compound & symmetry & case & theory & remark & result \\
\hline
TaNiSi & C2/m & - & LDA & - & density of states N(E) averaged over approximately E$_{F}$ ± 0.2 eV 0.457 states/eV per atom \\
ordered AlP$_{0.5}$As$_{0.5}$ & P3m1 & biaxially strained by +1.2% in the (0001) plane & PET-OMAD-S (machine-learned potential) & - & E(ε) − E(0) 3.121 meV atom⁻¹; avg. in-plane stress (+ = tension) 1.901 GPa \\
Nb$_{2}$CN & Cmc2$_{1}$ & - & OFR2 & - & density of states N(E) averaged over approximately E$_{F}$ ± 0.2 eV 0.523 states/eV per atom \\
CaAlIn & I4/mmm & - & r²SCAN+SOC & - & atomic volume 25.2 Å3/atom \\
LiAlTe$_{2}$O$_{8}$ & C2/m & - & r²SCAN & - & lowest ω$_{opt}$(Γ) (< 0 if imaginary) 96.64 cm⁻¹; average high-frequency dielectric constant 3.376; polarization-averaged long-wavelength refractive index 1.837 \\
CaLiIn$_{5}$ & P4/mmm & - & vdW-DF & - & calculated band-gap energy 0.00 eV \\
Ca$_{2}$AuAs & Fm$\bar{3}$m & - & HSE06 & - & lowest ω$_{opt}$(Γ) (< 0 if imaginary) 63.14 cm⁻¹ \\
Nb2IrRh & P4/mmm & - & r²SCAN & - & calculated band-gap energy 0.00 eV \\
LiNa2SbSeS3 & Cm & - & GW (G0W0 from r²SCAN) & - & calculated lowest direct bandgap 3.436 eV \\
BaPbHgO$_{2}$Br$_{2}$ & Cm & - & SevenNet-l3i5 (machine-learned potential) & - & Voigt–Reuss–Hill shear modulus 11.79 GPa; VRH-averaged elastic modulus E 30.87 GPa; Poisson's ratio from the Hill-averaged bulk and shear moduli 0.309; polycrystalline P-wave velocity 2.552 km s⁻¹; speed of sound (shear waves, polycrystal) 1.341 km s⁻¹; Θ$_{D}$ (elastic) 149.4 K \\
NbTiSi & I4/mmm & - & HSE06 & - & heat of formation -0.70 eV/atom \\
NbVB$_{2}$ & Pmc2$_{1}$ & - & PET-OMat-S (machine-learned potential) & - & lowest ω$_{opt}$(Γ) (< 0 if imaginary) 211.8 cm⁻¹ \\
CaScSe2 & P4/mmm & - & PBEsol & - & Θ$_{D}$ (elastic) 366.8 K \\
thortveitite-type Sc2Ge2O7 & C2/m & - & DD-RSH-CAM & - & calculated lowest direct bandgap 8.136 eV \\
Te$_{2}$AsPSe & C2/m & - & r²SCAN+D3(BJ) & doubtful & hole effective mass (harmonic mean over directions) 0.248 m_0 \\
Mg$_{2}$VO$_{4}$ & C2/m & - & optB86b-vdW+U & - & magnetization M 0.14 μB/atom \\